Simulation summary

## ZrTe in P-6m2, I-for-Te substitution (I<sub>Te</sub>), substituted fraction x = 1/18
optB88-vdW results
remark: doubtful: it includes the strain energy of another functional's geometry
substitution energy E<sub>sub</sub>: 1.09 eV